conversion of surface-bound cyclo[C(CHCH₂)CHCHCHCHCH] to cyclo[C(CHCH)CHCHCHCHCH] by O adatoms, with OH* as co-product, on Mo(111) by harmonic transition-state theory on r²SCAN+rVV10//rev-vdW-DF2 (remark: the same calculation in rev-vdW-DF2 missed its lab check on barriers) => log10 of the forward reaction rate per site in s⁻¹ at unit coverages and 200 °C 2.9, log10 of the forward reaction rate per site in s⁻¹ at unit coverages and 300 °C 4.7, log10 of the forward reaction rate per site in s⁻¹ at unit coverages and 400 °C 5.9, log₁₀(k_−1/s⁻¹), reverse step, per site with θ = 1 for each reacting adsorbate, T = 300 °C 9.4
H₂(a) → 2 H(a) over Ru(0001) predosed with I to 5.9 atoms/nm², 1.02 nm² surface supercell by harmonic transition-state theory on optB88-vdW//rev-vdW-DF2 (remark: the same calculation in rev-vdW-DF2 missed its lab check on clean surfaces' barriers) => lg(k_fwd/s⁻¹) at 200 °C 12.7, lg(k_fwd/s⁻¹) at 300 °C 12.8, lg(k_fwd/s⁻¹) at 400 °C 12.9, log₁₀(k_−1/s⁻¹), reverse step, per site with θ = 1 for each reacting adsorbate, T = 300 °C 11.7, log10(reaction probability per collision from the gas) at 300 °C, site blocking by the layer ignored 0.0